Crystal  Space group  Case  Theory  Remark  Result
AgCuMgSnTe4  I-4  +1% uniaxial strain along [001]  B3PW91  -  calculated E<sub>g</sub> (direct) 1.106 eV
Ta2Nb3TiC6  P3m1  -  DFT-PBEsol  -  bulk resistivity at room temperature 19.7 uOhm cm
Sc2Ga  I4/mmm  -  MACE-MPA-0 (machine-learned potential)  without LO-TO splitting  top zone-centre optical mode 186 cm⁻¹
CuAl<sub>2</sub>  C2/m  -  DFT-PBEsol  -  average DOS within approximately ±0.2 eV of the Fermi level 0.306 states/eV per atom; isotropically averaged Drude plasma energy 8.305 eV; directionally averaged resistivity–mean free path product 8.178 10⁻¹⁶ Ω m²